| compound | symmetry | case | observed | theory | remark | electron affinity [eV] |
|---|---|---|---|---|---|---|
| NaNbS2 | P63/mmc | (10-10) surface, ending in half a plane of NaNb over S, from the bulk band edges | - | DFT-r2SCAN | - | 2.3 |
| (101) MgSi₂B₁₂ surface | #62 | terminated by B over SiB₃, from the bulk band edges | - | DFT-r2SCAN | - | 3.0 |
| (112̄1) CaMnTeO₆ surface | #149 | terminated by half a layer of O over half a layer of CaO₂, half a layer of O and MnTe, from the bulk band edges | - | DFT-HSE06 | - | 4.5 |
| (102) Ag₂AlBSe₄ surface | #82 | terminated by Se over Ag₂AlBSe, from the bulk band edges | - | DFT-r2SCAN | - | 4.0 |
| (010) Sr₂MnWO₆ surface | #14 | terminated by O over O, from the bulk band edges | - | DFT-HSE06 | - | 2.8 |
| Sr5As4 | Cmce | (110) surface, ending in half a plane of Sr over Sr and As, from the bulk band edges | - | DFT-HSE06 | - | 2.0 |
| (010) Mg₂InPN₄ surface | #31 | terminated by Mg₂N₂ over PN, from the bulk band edges | - | DFT-r2SCAN | - | 2.3 |
| (010) Na₃Ca₂BiO₆ surface | #70 | terminated by O over Na₃Ca₂BiO₄, from the bulk band edges | - | DFT-r2SCAN | - | 2.9 |
| (100) Sr₄Hf₃O₁₀ surface | #139 | terminated by Sr₄Hf₃O₁₀ over Sr₄Hf₃O₁₀, from the bulk band edges | - | DFT-r2SCAN | - | 0.4 |
| chalcopyrite CuInS2 | I-42d | (110) surface, ending in S over CuIn, from the bulk band edges | CuInS2 (chalcopyrite, I-42d): electron affinity 4.04 eV | DFT-r2SCAN | - | 4.8 |
| Pb3ZrTi2O9 | Pmm2 | (010) surface, ending in PbO over TiO2, PbO and TiO2, from the bulk band edges | - | DFT-r2SCAN | - | 2.4 |
| (111̄) Sr₃Ta₂O₈ surface | #15 | terminated by Sr (out of SrO) over O (out of SrO) and O, from the bulk band edges | - | DFT-r2SCAN | - | 0.5 |
| (0001) SrMn(CO₃)₂ surface | #148 | terminated by half a layer of Mn over CO₃, from the bulk band edges | - | r2SCAN+U | - | 0.3 |
| cubic rubidium hexafluorotitanate(IV) | - | (331) face, terminated by 2 F over RbF, from the bulk band edges | - | DFT-HSE06 | - | 2.8 |
| half-Heusler TiNiSn | F-43m | (111) surface, ending in Sn over Ni, from the bulk band edges | - | DFT-HSE06 | - | 3.7 |
| (022̄1) BaGe₇P₁₂ surface | #148 | terminated by half a layer of Ge over P, from the bulk band edges | - | DFT-HSE06 | - | 3.5 |
| SnVO(PO4) | P-1 | (001) surface, ending in half a plane of SnO over SnO, from the bulk band edges | - | DFT-HSE06 | - | 2.7 |
| MgZnSi2P4 | I-4 | (001) surface, ending in half a plane of P over MgSi, from the bulk band edges | - | DFT-HSE06 | - | 4.2 |
| (110) Mg₃Ta₂O₈ surface | #15 | terminated by 2 O over Mg, from the bulk band edges | - | DFT-r2SCAN | - | 2.4 |
| (0001) ordered GeTe₀.₅Se₀.₅ surface | #166 | terminated by half a layer of Ge over Se, from the bulk band edges | - | DFT-r2SCAN | - | 4.0 |
| (011̄) PdAuF₅ surface | #2 | terminated by F over F and PdAuF, from the bulk band edges | - | DFT-HSE06 | - | 6.4 |
| (101) LaY(AsO₄)₂ surface | #82 | terminated by La over O, from the bulk band edges | - | DFT-HSE06 | - | 0.1 |
| CaLaFe2O6 | Pmn21 | (010) surface, ending in 2 O over Ca, from the bulk band edges | - | DFT-r2SCAN | - | 5.2 |
| (110) Gd₃GaO₆ surface | #36 | terminated by O over Gd, O and Ga, from the bulk band edges | - | DFT-HSE06 | - | 0.8 |
| (101) BaAgTeF surface | #129 | terminated by Te over AgF, from the bulk band edges | - | r2SCAN+rVV10 | - | 2.7 |
| (201̄) NiCr₂Se₄ surface | #12 | terminated by Se over Cr, from the bulk band edges | - | DFT-r2SCAN | - | 5.1 |
| (201̄) Ge₂SiAs₃ surface | #12 | terminated by As over As and As, from the bulk band edges | - | DFT-HSE06 | - | 3.9 |
| (001) Ba₃ZnON₂ surface | #123 | terminated by Ba over N, from the bulk band edges | - | DFT-HSE06 | The ionisation energy lies outside the usual range, so it may be wrong | 0.1 |
| (0001) HgGa₄Sb₄Te surface | #160 | terminated by half a layer of Hg over Te, from the bulk band edges | - | DFT-HSE06 | - | 4.3 |
| (010) Zn₃BeO₄ surface | #31 | terminated by Zn₂O₂ over BeO, from the bulk band edges | - | DFT-r2SCAN | - | 4.1 |
| (110) As₂SeS₂ surface | #14 | terminated by half a layer of S over As, half a layer of S, As, S, As, half a layer of S and Se, from the bulk band edges | - | r2SCAN+rVV10 | - | 4.5 |
| Ba5Cd2Sb4O2 | C2/m | (001) surface, ending in Ba over O, from the bulk band edges | - | DFT-HSE06 | - | 1.8 |